Computed values

Compound  Theory  Length of the reacting Ge–Cl bond in the first reactant [Å]  Mayer bond order of the reacting Ge-Cl bond in the first reactant  Hirshfeld charge of Ge in the first reactant [e]  Length of the reacting H–O bond in the second reactant [Å]  Mayer bond order of the reacting H-O bond in the second reactant
the gas-phase protolysis GeCl4 + CH3CH2OH → GeCl3OCH2CH3 + HCl  ωB97X-D3(BJ)  2.11  1.12  0.42  0.96  0.98